Calculations on Y3SbAs2 (space group Immm) with DFT (r2SCAN) yield a density of states within about 0.4 eV of the Fermi level of 0.108 states/eV per atom. With DFT (LDA), we obtain for the (110) surface of L10 NiFe (space group P4/mmm) (5.2 Å film) a work function of 4.72 eV. With DFT-PBEsol, we obtain for LuReNiAl intermetallic (space group F-43m) an elastic constant C44 of 57.25 GPa, a Poisson's ratio (Hill average) of 0.361, a longitudinal speed of sound in a polycrystal of 4.234 km/s, a transverse speed of sound in a polycrystal of 1.974 km/s and an elastic Debye temperature of 265.9 K. Calculations on a sheet of In2SeS (space group P-3m1) (1 layer) with PBEsol+D3 yield a hole mass (harmonic mean over directions) of 3.743 m_e. Calculations on neutral antimony on the selenium site (SbSe) (3-fold site) in a sheet of Sb2Se3 (diantimony triselenide) (35-atom host supercell, Se-rich regime) with DFT (r2SCAN) (remark: doubtful: it includes the strain energy of another functional's geometry) yield a defect formation energy of 1.82 eV. With PBE+D3(BJ), we obtain for W2Se3Te (space group P3m1) a calculated widest gap near the Fermi level of 0.740 eV and a calculated gap between filled and empty levels of 0.740 eV. With PBE+D3(BJ), we obtain for a sheet of tetradymite-type Sb2SeTe2 (space group R-3m) (1 layer) an electron affinity of 4.22 eV. With HSE06+D3(BJ)-ATM, we obtain for a film with its surfaces parallel to the (11-20) planes of MgZnSe2 (magnesium zinc selenide) (t_film ≈ 8 Å, surface ∥ parent {110}_cubic) an electron affinity of 3.29 eV. Calculations on the (11-20) surface of CdSnAs2 (cadmium tin diarsenide) (space group R-3m) (6.0-Å-thick slab) with DFT (LDA) (remark: doubtful: it includes the strain energy of another functional's geometry) yield a surface energy of 0.76 J/m2. Calculations on a neutral selenium monovacancy (VSe) (site 3 of 3) in Sn4Pb2S3Se3 (space group Pm) (24-atom host supercell) with DFT-PBEsol yield a mean outward shift of the defect site's first shell of neighbours of -0.121 Å and a largest shift of a host atom of 0.420 Å. With DFT (r2SCAN), we obtain for Sn4Zn4SbP7 (space group P1) a density of 4.733 g/cm³, a mean distance to the nearest neighbour of 2.425 Å, a lattice constant a of 7.022 Å, a lattice constant b of 7.023 Å, a lattice constant c of 8.112 Å and a mean distance from Sb to its 4 nearest neighbours of 2.665 Å. Calculations on the (010) surface of hydrophilite (calcium dichloride) (13.0-Å-thick slab) with DFT (r2SCAN) yield a calculated smallest direct gap of 6.018 eV. Measurements on bulk CaCl2 (Pnnm) find a band gap of 10.5 eV (single crystal, XPS and quantum yield). With RPBE, we obtain for CsCl-type ScMg (remark: doubtful: it includes the strain energy of another functional's geometry) an energy of formation of -0.03 eV/atom. With DFT-PBE, we obtain for a neutral Cu vacancy (site 1 of 3) in SrCaCu10 (space group P6/mmm) (36-atom cell) a mean outward shift of the defect site's first shell of neighbours of -0.022 Å and a largest shift of a host atom of 0.144 Å. Calculations on Al3P2As(11-20) (space group P3m1) (9.8-Å-thick slab) with DFT (r2SCAN) yield a calculated band gap of 1.19 eV. Calculations on Ga2Al2SbAs3 (space group R3m) with PET-OMat-S (machine-learned potential) yield a volume of 25.1 Å³/atom. Calculations on the (100) surface of Sr2HfZrO6 (space group I4/m) (5.7 Å film) with DFT-PBEsol yield an electron affinity of 1.66 eV. Calculations on the (010) surface of NiAl3 (nickel trialuminide) (space group C2/m) (5.6-Å-thick slab) with DFT-PBEsol yield a work function of 4.41 eV. With DFT-PBE, we obtain for Ba2SbVO6 (space group Pm) a density of states within about 0.4 eV of the Fermi level of 0.147 states/eV per atom, a spin polarisation near the Fermi level of 61.37 % and a largest spin moment on one atom of 0.637 μB. With PW91, we obtain for FeCo3PdNi3 intermetallic (space group P-4m2) a density of states within about 0.4 eV of the Fermi level of 1.132 states/eV per atom, a spin polarisation near the Fermi level of -54.06 % and a largest spin moment on one atom of 2.610 μB. With LAK, we obtain for KCsPO3F (space group Pnma) (remark: doubtful) a hole mass (harmonic mean over directions) of 5.257 m_e. With PET-OMAD-S (machine-learned potential), we obtain for WMo intermetallic (space group P21/m) an energy of formation of 0.00 eV/atom. Calculations on bromine incorporated on the tellurium sublattice (BrTe) (site 1 of 4) in WNbSe2Te2 (space group P3m1) (1 out of 12) with PBE+D3(BJ) yield a substitution energy of 0.20 eV. Calculations on a sheet of Hf3Se5Te (space group R3) (2 layers) with r2SCAN+rVV10 (remark: doubtful) yield an electron affinity of 4.97 eV.